| crystal | symmetry | method | formation energy [eV atom⁻¹] | measured |
|---|---|---|---|---|
| Sb2O3 | P21/c | DFT (r2SCAN) | -1.39 | Sb2O3 (phase not stated): formation enthalpy = -699.61 kJ/mol (298 K) |
| LiCa2Si3 | Fmmm | DFT (r2SCAN) | -0.49 | - |
| monoclinic RhSbP | P2_1/c | r2SCAN+rVV10 | -0.63 | - |
| Zr2Nb3N6 | P63/mcm | DFT (r2SCAN) | -1.57 | - |
| orthorhombic Ti2SnSb3 (titanium tin antimonide) | Fmm2 | DFT (r2SCAN) | -0.36 | - |
| rhombohedral BaGe6 (barium germanide) | R-3m | r2SCAN+rVV10 | -0.20 | - |
| monoclinic La5W2O12 (lanthanum tungsten oxide) | C2/m | r2SCAN+U+rVV10 | -3.30 | - |
| K3Ga7Ge3 | P4/nmm | r2SCAN+rVV10 | -0.21 | - |
| orthorhombic ZrRuTe (zirconium ruthenium telluride) | Pnma | DFT (r2SCAN) | -0.57 | - |
| tetragonal V-Re compound V2Re | I4/mmm | DFT (r2SCAN) | -0.40 | - |
| Na3LuF6 | Ia-3 | DFT (r2SCAN) | -3.52 | - |
| monoclinic Rh16Ge15B | Pm | DFT (r2SCAN) | -0.51 | - |